Simulation summary

crystal & system & method & remark & electron affinity [eV] \\
\hline
Cu2ReBr6 & sheet & DFT-PBE & - & 5.1 \\
Hf4SnSe10 & sheet & DFT-PBEsol & - & 5.4 \\
HfSeTe & nanosheet & RPBE & - & 4.6 \\
VSeTe & nanosheet & DFT-PBE & doubtful & 4.7 \\
Ge2SSe & sheet, +4% uniaxial strain along a shortest lattice vector & rev-vdW-DF2 & - & 3.7 \\
cadmium(II) fluoride & nanosheet & rSCAN & - & 4.6 \\
SnSiSSe$_3$ & nanosheet & DFT-PBEsol & doubtful & 5.7 \\
copper aluminum iodide (CuAlI$_4$) & nanosheet, strained -0.5% along both in-plane axes & PBE+D3(BJ) & - & 4.2 \\